DFT results

1. Ga3BP4 (Pmm2): r2SCAN+D3(BJ) calculated smallest direct gap 1.153 eV
2. Nb2CN (I41/amd): HISS volume 11 Å³ per atom
3. thallium bismuth telluride (R3m): LDA lowest optical phonon at the zone centre (negative if imaginary) 46.49 cm⁻¹
4. ScPdAgZn (Imm2): r2SCAN+rVV10 density of states within about 0.4 eV of the Fermi level 0.517 states/eV per atom
5. Ag2CdGeS2Se2 (Fmm2): PET-OMAD-S (machine-learned potential) volume 24 Å³ per atom
6. MgSc3Ag2 (P4/mmm), on the lattice of MgSc3Pd2: WC density of states within about 0.2 eV of the Fermi level 0.999 states/eV per atom
7. HfPt2Ge3 (Pm): PET-OMat-S (machine-learned potential) (remark: doubtful: it relaxed to a cell whose proportions differ from the given one's by over 8%) bulk modulus 101 GPa
8. MgZnSeTe (Cc): AK13 hole mass (harmonic mean over directions) 0.624 m_e
9. YZrB4 (P6/mmm), 1 + 1 superlattice: rev-vdW-DF2 volume 11 Å³ per atom
10. Mg2ZnAl6 (C2/m): HSE06 volume 19 Å³ per atom
11. Ru2CuAl (P4/mmm): LDA (remark: without LO-TO splitting) highest zone-center phonon frequency 359 cm⁻¹
12. Al2NP (R3m), -3.6% biaxial strain in the (0001) plane: r2SCAN+rVV10 energy relative to the unstrained cell 31.93 meV/atom, mean in-plane stress, positive in tension -9.382 GPa
13. KCdSbCl6 (P312): PET-OMAD-S (machine-learned potential) formation energy -1.2 eV per atom
14. InCdGaF6 (P312), +3.6% biaxial strain in the (0001) plane: G0W0+BSE refractive index at 589 nm with excitons 1.632
15. Pb3GeS4 (Amm2), on the lattice of Pb3SnS4: PBEsol (remark: without LO-TO splitting) highest zone-center phonon frequency 296 cm⁻¹
16. RuGaGe (F-43m): RPA@r2SCAN formation energy 0.0 eV per atom
17. Ta3TiV2C6 (P3m1): PBEsol (remark: without LO-TO splitting) highest zone-center phonon frequency 711 cm⁻¹
18. In3AlP2Sb2 (Pmm2), on the lattice of In3AlP2As2: HSE06 calculated band gap 1.1 eV
19. Y2Sc2GaN5 (Immm), on the lattice of Y2Sc2InN5: RS-DDH calculated band gap 1.3 eV
20. CdIn2HfO6 (R3), on the lattice of CdIn2GeO6: r2SCAN lowest optical phonon at the zone centre (negative if imaginary) 116.4 cm⁻¹, mean electronic relative permittivity 4.261, long-wavelength refractive index (mean over directions) 2.064, birefringence (extraordinary less ordinary index) -0.070
21. ZnPbGeO4 (Pmc21): r2SCAN density 7.430 g/cm³, mean distance to the nearest neighbour 2.024 Å, lattice constant a 3.421 Å, lattice constant b 9.158 Å, lattice constant c 5.838 Å, mean distance from the Zn site to its 7 nearest neighbours 2.543 Å
22. 4H-tin(IV) sulfide (P63mc), +5.4% shear strain between [0001] and [1-100]: B3LYP calculated smallest direct gap 2.985 eV [lab value: unstrained SnS2 (CdI2 type, P-3m1): smallest direct gap = 2.88 eV (single crystal, forbidden direct transitions, optical absorption)]
23. SnGe2 (P-3m1), -0.5% biaxial strain in the (0001) plane: r2SCAN lattice constant a 4.212 Å, lattice constant c 10.40 Å, density 5.489 g/cm³, mean distance to the nearest neighbour 2.509 Å, shortest distance from Ge to its first shell of neighbours 2.459 Å, longest distance from Ge to its first shell of neighbours 2.609 Å
24. Ru5Ni (P-6m2), at 20 GPa: r2SCAN+rVV10 volume 12 Å³ per atom